Calculated properties

Formula & Symmetry & System & Theory & Remark & Surface energy γ [J m-2] \\
\hline
CaAu2In & Fm-3m & (331) surface & r2SCAN+rVV10 & - & 0.95 \\
B1 Li1 Si1 & F-43m, #216 & (110) surface plane & r2SCAN+rVV10 & - & 1.92 \\
Mg4GaAl3Cr4S16 & P2/m & (011) surface & r2SCAN & - & 1.21 \\
Al3 Co5 & Cmmm, #65 & (110) surface plane & PBEsol & - & 2.58 \\
I1 Pb2 Sb1 & R-3m, #166 & (10-14) surface plane & r2SCAN+rVV10 & - & 0.35 \\
Cu2 Nb3 & I4/mmm, #139 & (112) surface plane & PBEsol & - & 2.35 \\
Bi1 N2 Th2 & I4/mmm, #139 & (103) surface plane & r2SCAN & - & 0.90 \\
Ba2 F1 Nb1 O9 P2 & P1, #1 & (101) surface plane & r2SCAN & - & 0.54 \\
Bi3 Ge1 Se6 & Cmc2_1, #36 & (131) surface plane & r2SCAN+rVV10 & - & 0.31 \\
C1 Ga3 N3 Si1 & Pm, #6 & (011) surface plane & r2SCAN+rVV10 & may be polar & 2.34 \\
B1 Pt2 Sc1 & P6_222, #180 & (10-10) surface plane & r2SCAN & - & 1.90 \\
Mn3FeAl4 & P4/mmm & (001) surface & r2SCAN & - & 2.11 \\
Ge2 Ni3 Ru1 & Pmc2_1, #26 & (130) surface plane, treated as non-magnetic & r2SCAN & - & 1.87 \\
AgIn3Sb2Te2 & Cmm2 & (021) surface & r2SCAN+rVV10 & may be polar & 0.49 \\
Ba1 Ca1 F7 Fe1 & P2_1/c, #14 & (12-1) surface plane & r2SCAN+U & - & 0.45 \\
Li1 Pd1 Pt6 & Fm-3m, #225 & (110) surface plane & r2SCAN & - & 1.91 \\
Bi8 Co1 Ga15 P8 & C2, #5 & (010) surface plane & r2SCAN+rVV10 & - & 0.81 \\
Ge1 O4 Sn1 & Cmmm, #65 & (331) surface plane & r2SCAN+rVV10 & - & 1.65 \\
Ge1 Hf1 Ni1 & Pnma, #62 & (210) surface plane, treated as non-magnetic & r2SCAN & - & 1.87 \\
Au2 P4 Sr1 & Fddd, #70 & (001) surface plane & r2SCAN & may be polar & 0.74 \\
Fe1 Si1 Sm1 & P4/nmm, #129 & (001) surface plane & r2SCAN & - & 0.70 \\
Na6 Nb3 O24 Sc1 Si6 & P1, #1 & (010) surface plane & r2SCAN & may be polar & 1.04 \\
Al1 Ni1 Ta4 & P4/nbm, #125 & (111) surface plane, treated as non-magnetic & r2SCAN & - & 2.81 \\
Ca7 O32 Sn1 Zn24 & P1, #1 & (001) surface plane & r2SCAN & - & 0.69 \\